{"formula": "orthorhombic Ga₃AlP₂Sb₂", "sg": "Cmm2", "case": "+1.5% uniaxial strain parallel to [001]", "xc": "DFT-HSE06", "maximum distance from P to its first-shell neighbors [Å]": 2.436, "mean transverse strain ε_trans [%]": -0.444}
{"formula": "orthorhombic Ga₂AlNP₂", "sg": "Imm2", "case": "pressurized to 4 GPa", "xc": "DFT-r2SCAN", "maximum distance from P to its first-shell neighbors [Å]": 2.299, "volume strain εV [%]": -3.284}
{"formula": "Nb4AsP3", "sg": "Pmm2", "xc": "DFT-r2SCAN", "maximum distance from P to its first-shell neighbors [Å]": 2.560}
{"formula": "monoclinic NbP₂", "sg": "C2/m", "case": "+1.2% uniaxial strain parallel to [010]", "xc": "DFT-r2SCAN", "maximum distance from P to its first-shell neighbors [Å]": 2.911, "mean transverse strain ε_trans [%]": -0.216}
{"formula": "KRbMg3GeP4", "sg": "P2", "case": "+2.4% uniaxial strain along [001]", "xc": "DFT-HSE06", "maximum distance from P to its first-shell neighbors [Å]": 2.676, "mean transverse strain ε_trans [%]": -0.607}
{"formula": "orthorhombic InGa₂P₃", "sg": "Cmc2₁", "case": "biaxial ε∥ = +2.4%, (100) plane", "xc": "DFT-r2SCAN", "maximum distance from P to its first-shell neighbors [Å]": 2.595, "strain along the (100) plane normal [%]": -1.229}
{"formula": "wurtzite-derived Zn₂PN₃", "case": "-1% uniaxial strain parallel to [100]", "xc": "DFT-r2SCAN", "maximum distance from P to its first-shell neighbors [Å]": 1.723, "mean transverse strain ε_trans [%]": 0.254}
{"formula": "orthorhombic Rh₃AsP", "sg": "I2₁2₁2₁", "case": "biaxial ε∥ = +0.8%, (100) plane", "xc": "DFT-r2SCAN", "maximum distance from P to its first-shell neighbors [Å]": 2.517, "strain along the (100) plane normal [%]": -0.855}
{"formula": "monoclinic In₂Al₂N₃P", "sg": "Cm", "case": "+1% uniaxial strain parallel to [001]", "xc": "DFT-r2SCAN", "maximum distance from P to its first-shell neighbors [Å]": 2.412, "mean transverse strain ε_trans [%]": -0.281}
{"formula": "orthorhombic WP₂", "case": "biaxial ε∥ = -2%, (001) plane", "xc": "DFT-r2SCAN", "maximum distance from P to its first-shell neighbors [Å]": 2.150, "strain along the (001) plane normal [%]": 1.377}
{"formula": "orthorhombic B₃PAsSb", "sg": "Imm2", "case": "pressurized to 3 GPa", "xc": "DFT-r2SCAN", "maximum distance from P to its first-shell neighbors [Å]": 2.015, "volume strain εV [%]": -2.111}
{"formula": "orthorhombic InGaAl₃P₅", "sg": "Imm2", "xc": "DFT-r2SCAN", "maximum distance from P to its first-shell neighbors [Å]": 2.522}
{"formula": "2-MnP₄", "case": "biaxial ε∥ = +2%, (010) plane", "xc": "DFT-HSE06", "maximum distance from P to its first-shell neighbors [Å]": 2.359, "strain along the (010) plane normal [%]": -0.530}
{"formula": "orthorhombic KAu₂PSe₄", "sg": "I222", "xc": "DFT-HSE06", "maximum distance from P to its first-shell neighbors [Å]": 2.234}
{"formula": "monoclinic PdP₂", "sg": "C2/c", "case": "-2.4% uniaxial strain parallel to [001]", "xc": "DFT-HSE06", "maximum distance from P to its first-shell neighbors [Å]": 2.333, "mean transverse strain ε_trans [%]": 0.693}
{"formula": "monoclinic NiP2", "sg": "C2/c", "case": "+1.5% biaxial strain in the (010) plane", "xc": "DFT-r2SCAN", "maximum distance from P to its first-shell neighbors [Å]": 2.236, "strain along the (010) plane normal [%]": -0.544}